monoclinic zirconium(IV) oxide, chlorine-for-oxygen substitution complexed with a lanthanum-for-zirconium substitution (ClO–LaZr), charge +1, spin 1/2, on the O site with 3 Zr at a mean 2.09 Å, about C1 symmetry, nucleus: Zr with 6 O at 2.04 to 2.23 Å and 1 Cl at 2.60 Å, 4.94 Å from the atom with the most spin by r²SCAN on HSE06 geometries (remark: this charge is never the stable one; the isotropic part is numerically unsure by about 3 MHz; the isotropic part lacks core polarization; in a test radical the isotropic part was over 25% off the all-electron value) -> a_iso(⁹¹Zr) -8.44 MHz
HfZrO4 (space group Pc), La on Zr's site next to interstitial H, polar orthorhombic phase, Hf and Zr in alternate (001) planes, charge -1, spin 1/2, about C1 symmetry, nucleus: Zr with 7 O at 2.12 to 2.38 Å and 1 H at 2.43 Å, with the most spin by PBEsol on HSE06 geometries (remark: hardly checked against measurements for such a metal; this charge is never the stable one; much of the isotropic part may be the PAW potential's error; the isotropic part is numerically unsure by about 3 MHz; the orbital term is left out, and may be large; the isotropic part lacks core polarization) -> a_iso(⁹¹Zr) 49.7 MHz